Computed values

## Rh3InPbS2 (R-3m)
r2SCAN results
net magnetization: 0.00 μB per atom

## RbF<sub>3</sub> (R-3m)
r2SCAN results
net magnetization: 0.00 μB per atom

## phenacite (Be<sub>2</sub>SiO<sub>4</sub>)
r2SCAN results
net magnetization: 0.00 μB per atom

## BaGd<sub>2</sub>CoO<sub>5</sub> (Immm)
PBE results
net magnetization: 0.00 μB per atom

## Hf<sub>2</sub>WB<sub>6</sub> (R-3m)
PBE results
net magnetization: 0.00 μB per atom

## FeGe<sub>3</sub>O<sub>8</sub> (Pmmm)
r2SCAN+U results
net magnetization: 0.33 μB per atom

## KBeP (P6<sub>3</sub>/mmc)
r2SCAN+rVV10 results
net magnetization: 0.00 μB per atom

## Ho<sub>3</sub>Ta<sub>2</sub>B<sub>10</sub> (C2/m)
PBE results
remark: 4f moments left out
net magnetization: 0.00 μB per atom

## Mn2VO5 (C2/c)
r2SCAN+U results
net magnetization: 0.00 μB per atom

## Ba3Au2O6 (C2/m)
r2SCAN+rVV10 results
net magnetization: 0.00 μB per atom

## ScMn<sub>6</sub>AlGe<sub>5</sub> (P-6m2)
r2SCAN results
net magnetization: 0.00 μB per atom

## CuNiF<sub>4</sub> (I4<sub>1</sub>md)
r2SCAN results
net magnetization: 0.00 μB per atom

## Li2AgNbO4 (Pmn21)
r2SCAN results
net magnetization: 0.00 μB per atom

## LiReO<sub>4</sub> (F-43m)
PBE results
net magnetization: 0.00 μB per atom

## BiSiTe<sub>3</sub> (P-31m)
r2SCAN+rVV10 results
net magnetization: 0.00 μB per atom

## PdAsS (C2/c)
r2SCAN+rVV10 results
net magnetization: 0.00 μB per atom

## Cs<sub>5</sub>GdS<sub>4</sub> (P4<sub>2</sub>/nmc)
PBE results
net magnetization: 0.70 μB per atom

## KBaNbSe<sub>4</sub> (P2<sub>1</sub>/m)
PBE results
net magnetization: 0.00 μB per atom

## ZrBr (C2/m)
PBE results
net magnetization: 0.00 μB per atom

## Rb2CuCoCl6 (I4/mmm)
r2SCAN+rVV10 results
net magnetization: 0.00 μB per atom

## gamma-CuBr (F-43m)
rev-vdW-DF2 results
net magnetization: 0.00 μB per atom

## GdMgAu2 (P4/mmm)
PBE results
net magnetization: 1.80 μB per atom

## Sr<sub>41</sub>Zn<sub>19</sub> (P2/m)
r2SCAN results
net magnetization: 0.00 μB per atom

## TaReB (Pmma)
PBE results
net magnetization: 0.00 μB per atom